PBEsol+D3(BJ) predicts that Cs2Rb2Au7Sn2 (R3m) (remark: doubtful: it includes the strain energy of another functional's geometry) has an energy of mixing from Cs4Au7Sn2 and Rb4Au7Sn2 in the R-3m structure of 0.424 meV/atom.